RPBE on r2SCAN+rVV10 geometries gives one Y atom on suspended single-layer 1H-MoTe<sub>2</sub> with two vertically aligned Te vacancies, one per face (remark: not checked against measurements; a trap on the path costs more to leave; leaving the opening costs more) a penetration barrier through the sheet from the landing site of 0.95 eV.